We ran PBEsol on the (010) surface of GeSi2 (space group Imm2) (11.7 Å film, hydrogen-capped) and found that its ionization potential is 4.5 eV.

When B1 In1 P2(11-20) (space group R3m, rhombohedral) (7.4 Å slab) is calculated with PBE, the ionization potential is 5.0 eV.

When Ge1 Si2 Sn1(11-20) (space group R3m, rhombohedral) (H-capped slab of thickness 4.1 Å) is calculated with PBEsol, the ionization potential is 5.0 eV.

We ran PBE on substitutional S on the Te site (site 2 of 6) in a sheet of Bi2 In1 Sb1 Te6 (1/12 substitution) (remark: doubtful) and found that its ionization potential is 5.1 eV.

We ran PBEsol on a thin film exposing the (110) face of In1 N2 Sc1 (around 9 Å thick, {100} surface in the parent cubic setting, substitutional Al on the outermost Sc sites) and found that its ionization potential is 4.4 eV.

We ran PBEsol on Al1 Ga1 P1 Sb1(11-20) (space group P3m1, trigonal) (6.1 Å slab) and found that its ionization potential is 5.1 eV.

We ran PBE on B1 Ga1 N1 P1(11-20) (space group R3m, rhombohedral) (8.0 Å slab) and found that its ionization potential is 5.2 eV.

When the (001) surface of galena (PbS) (8.8 Å slab) is calculated with HSE06, the ionization potential is 4.6 eV. Measurements on PbS (Fm-3m) find an ionisation energy of 5 eV (photoemission threshold).

We ran LDA on a free-standing 2D crystal of I1 In1 (space group Cmcm, orthorhombic) (3 layers thick) and found that its ionization potential is 5.0 eV.

We ran LDA on thortveitite-type Sc2Si2O7(110) (5.1 Å slab) and found that its ionization potential is 7.3 eV.

When a free-standing 2D crystal of Bi1 Sc3 Se1 Te5 (space group Cm, monoclinic) (2 layers thick) is calculated with LDA (remark: doubtful), the ionization potential is 4.7 eV.

When the (11-20) surface of HfSiC2 (space group P3m1) (10.0 Å film) is calculated with PBEsol, the ionization potential is 3.8 eV.

When double perovskite LiBa2ReO6(110) (5.7 Å slab) is calculated with PBEsol, the ionization potential is 5.4 eV.

We ran PBEsol+D3(BJ) on a sheet of ZnPS3 (space group C2/m) (1 layer) and found that its ionization potential is 6.0 eV.

When CuPt-ordered InAlP2(11-20) (space group R3m, rhombohedral) (4.0 Å slab) is calculated with PBEsol, the ionization potential is 5.7 eV.

When C1 Ge1 Si2(110) (space group Pmn2_1, orthorhombic) (12.7 Å slab) is calculated with PBE, the ionization potential is 4.6 eV.

When a free-standing 2D crystal of S4 Se2 Sn2 Ti1 (space group Cm, monoclinic) (layer number N = 1) is calculated with PBE+D3(BJ) (remark: doubtful), the ionization potential is 6.0 eV.

We ran LDA on a sheet of gray As (space group R-3m) (1 layer) and found that its ionization potential is 5.4 eV.

When a free-standing 2D crystal of Li1 O2 Sb1 (space group P4mm, tetragonal) (2 layers thick) is calculated with r²SCAN+rVV10 (remark: doubtful), the ionization potential is 4.9 eV.

We ran PBE+D3(BJ) on a sheet of SbAsI6 (space group R3) (2 layers) and found that its ionization potential is 5.9 eV.

We ran PBE+D3(BJ) on a free-standing 2D crystal of Hf1 Se6 Zr1 (space group Pm, monoclinic) (layer number N = 1) (remark: doubtful) and found that its ionization potential is 5.2 eV.

When a free-standing 2D crystal of S1 Se1 W1 (space group P-3m1, trigonal) (2 layers thick) is calculated with HSE06@PBE, the ionization potential is 5.8 eV.

We ran HSE06@PBE on Ge1 O4 Si1(110) (space group C222_1, orthorhombic) (10.2 Å slab) and found that its ionization potential is 9.7 eV.

When alpha-quartz GeO2(0001) (space group P3_221, trigonal) (9.5 Å slab) is calculated with PBE+D3(BJ), the ionization potential is 8.2 eV.